Computed values

formula; space group; functional; remark; magnetic moment per atom [μB per atom]
ThPt2Zn4; P4_2/mnm; DFT-r2SCAN; -; 0.00
SrAu2Se2; I4_1/amd; DFT-r2SCAN; -; 0.00
K3Mn2O8; P2_1/m; DFT-HSE06; the magnetic order is undecided; 0.08
Hf6CN2; C2/m; DFT-r2SCAN; -; 0.00
Pb3Mo15Se19; P21/m; DFT-r2SCAN; -; 0.00
CaIrSn; Pnma; r²SCAN+rVV10; -; 0.00
Y3HfRh4; P4/mmm; DFT-r2SCAN; -; 0.00
La2Mn6Rh7RuO24; R-3; DFT-HSE06; the magnetic order is undecided; 0.03
K2TiTe3O12; R-3m; DFT-r2SCAN; -; 0.00
TaIr3Al2; P-3m1; DFT-r2SCAN; -; 0.33
CoGeTe; Pbca; DFT-r2SCAN; -; 0.00
NdBiO2Cl2; P4mm; r²SCAN+rVV10; 4f moments left out; 0.00
CuPtSbS3; P2_12_12_1; DFT-HSE06; -; 0.00
Cd2AsBr; I-42d; DFT-r2SCAN; -; 0.00
cobalt dioxide; P4_2/mnm; DFT-r2SCAN; -; 0.33
Co2Al3; I4/mmm; r²SCAN+rVV10; the magnetic order is undecided; 0.00
CdIn2GeAs4; I-42m; DFT-r2SCAN; -; 0.00
KCu4As2; R-3m; DFT-r2SCAN; -; 0.00
Ti3NiZn2; P4mm; r²SCAN+rVV10; -; 0.00
Rb2ZnGeTe4; I-42m; HSE06+D3; -; 0.00
CeRhSb; Pnma; DFT-r2SCAN; -; 0.00
Sr16CdCo7Te8O48; P-1; r²SCAN+U; the magnetic order is undecided; 0.04
NiRhBi2; P-3m1; DFT-r2SCAN; -; 0.00
Cs2AgNbSe4; Fddd; r²SCAN+rVV10; -; 0.00